First-principles data

Mg2TeS (P3m1) by r2SCAN+rVV10 => elastic constant (C11) 69.8 GPa, elastic constant (C12) 37.3 GPa, elastic constant (C13) 32.2 GPa, elastic constant (C33) 73.3 GPa, elastic constant (C44) 13.6 GPa, elastic constant (C14) -1.8 GPa
Cs2NaMnF6 (I4/mmm) by HSE06 => sizes of the largest moments within atomic spheres (Mn) 3.32 μB
CsK2Sr2Cl7 (C2/m) by HSE06 => calculated band gap 5.98 eV
Ru4CuGa5 (P4/mmm) by r2SCAN => states at the Fermi level 0.59 per eV per atom
Ga4Pd7Y3 (C2/m) by r2SCAN => states at the Fermi level per eV per atom of its element (Y 4d) 0.55, states at the Fermi level per eV per atom of its element (Pd 4d) 0.19, states at the Fermi level per eV per atom of its element (Ga 4s) 0.038, states at the Fermi level per eV per atom of its element (Ga 4p) 0.48
Fe3O2F4 (C2) by r2SCAN+U => electron density of states mass 25 m_e, effective density of conduction states at 300 K 3.2e+21 per cm³, distance to the next conduction band of its spin 0.28 eV, distance to the conduction bottom of the other spin 0.17 eV, hole mass 15 m_e, hole density of states mass 16 m_e
V4AlGeC2 (P-6m2) by r2SCAN => elastic constant (C11) 339 GPa, elastic constant (C12) 94.4 GPa, elastic constant (C13) 135 GPa, elastic constant (C33) 329 GPa, elastic constant (C44) 162 GPa
Zn5Pd6Ca (Cmmm) by r2SCAN => calculated band gap 0.00 eV
wurtz-stannite MnCu2SiSe4 by r2SCAN => band centre from the valence band top (filled shells, Se 4p) -3.79 eV
Th2Fe2In (Cmmm) by r2SCAN => states at the Fermi level 0.83 per eV per atom
VCrLi2O4 (P2/m) by r2SCAN+U => electrons per atom (filled shells, Cr 3d) 4.1, band centre from the valence band top (filled shells, Cr 3d) -3.21 eV, electrons per atom (filled shells, V 3d) 3.2, band centre from the valence band top (filled shells, V 3d) -2.68 eV, electrons per atom (filled shells, O 2p) 5.1, band centre from the valence band top (filled shells, O 2p) -4.50 eV
Ga6CuCa2 (P-3m1) by r2SCAN => interband ε2 (3 eV) 13, interband ε2 (5 eV) 5.3
MnLa2Tl3S6 (C2/m) by r2SCAN+rVV10 => volume 26.1 Å³/atom
Li2AcPuF8 (I-4) by HSE06 => calculated band gap 3.72 eV
CsK3H4 (I4/mmm) by r2SCAN+rVV10 => energy above hull 31 meV/atom, cohesive energy 1.89 eV/atom, density 2.12 g/cm³
C14H12Br2O6Zn (C2/c) by r2SCAN+SOC => valence spin splitting 0.00 meV, valence spin splitting coefficient α 0.00 eV Å, conduction spin splitting 0.00 meV, conduction spin splitting coefficient α 0.00 eV Å
Np3LiCs4O12 (Immm) by r2SCAN => nearest neighbours (Np–O) 1.87 Å, nearest neighbours (Li–O) 2.51 Å, nearest neighbours (Cs–O) 3.12 Å
MnAg2P2S6 (C2/c) by r2SCAN+rVV10 => largest spin moment within a sphere 4.33 μB
AlPt6Hf (P4/mmm) by r2SCAN => quadrupole coupling size (Al) 0.195 MHz, highest NQR line (Al) 0.058 MHz
K2GeSe4 (P21/c) by r2SCAN+rVV10 => band centre from the valence band top (filled shells, Se 4p) -1.82 eV
MgSbAsO6 (P-31c) by r2SCAN => field gradient Vzz (O) -11.9 ×10²¹ V/m², field gradient's asymmetry (O) 0.61, quadrupole coupling size (O) 7.38 MHz, highest NQR line (O) 2.08 MHz
PaRb2CsO4 (C2/m) by r2SCAN => field gradient Vzz (Cs) -28.8 ×10²¹ V/m², field gradient's asymmetry (Cs) 0.41, quadrupole coupling size (Cs) 2.39 MHz, highest NQR line (Cs) 0.503 MHz, field gradient Vzz (Rb) -7.21 ×10²¹ V/m², field gradient's asymmetry (Rb) 0.69
Mn3NbO8 (Cc) by r2SCAN+U shifted to the HSE06 gap => calculated onset above band gap 0.11 eV, onset of direct absorption at 10 per μm 3.71 eV, direct absorption at 589 nm 0.00 per μm, efficiency of an ideal solar cell 0.5 μm thick by direct absorption 13.4 %
PtNi (Pmc21) by r2SCAN => nearest neighbours (Ni–Pt) 2.50 Å, nearest neighbours (Ni–Ni) 2.53 Å
Nd2O2S (P-3m1) by r2SCAN => bulk over shear modulus 1.92, longitudinal sound speed 5.58 km/s, transverse sound speed 3.10 km/s, mean sound speed 3.45 km/s, Debye temperature 387 K, minimum lattice thermal conductivity 0.93 W/(m K)
Sr6Sb2ON (Fm-3m) by r2SCAN+rVV10 => field gradient Vzz (Sr) -14.3 ×10²¹ V/m², field gradient's asymmetry (Sr) 0.00, quadrupole coupling size (Sr) 105 MHz, highest NQR line (Sr) 17.6 MHz, field gradient Vzz (Sb) 0.00 ×10²¹ V/m², field gradient Vzz (O) 0.00 ×10²¹ V/m²
GaIr2LaCa (Imm2) by r2SCAN => resistivity times mean free path along worst axis 34.4 ×10⁻¹⁶ Ω m²
Al2Cu2Pd2ZrHf (P-4m2) by r2SCAN => unscreened plasma energy of free electrons 3.99 eV, lowest plasmon 15.13 eV, plasmonic quality −ε1/ε2 at 633 nm 0.17, sunlight absorbed by an opaque piece 48 %, daylight through a 10 nm film 38 %, width of hyperbolic range 0.00 eV
AgCeF5 (C2/c) by HSE06 => calculated least direct gap 2.44 eV, calculated band gap with spin-orbit coupling 2.27 eV, calculated least direct gap with spin-orbit coupling 2.27 eV
Cs2AmAs2O8 (I41/amd) by r2SCAN => other spins edge below the valence band top 0.32 eV, other spins edge above the conduction band bottom 2.11 eV
Cu5Zn4 (I4/mmm) by r2SCAN => wavelength (dip in reflectance) 520 nm, reflectance (dip in reflectance) 51 %
In2Rh6N (Fm-3m) by r2SCAN => states at the Fermi level 0.72 per eV per atom